Computed values

MACE-MPA-0 (machine-learned potential) gives ScGaAl₆N₈ in C2/m (remark: without LO-TO splitting) a top zone-centre optical mode of 767 cm^-1.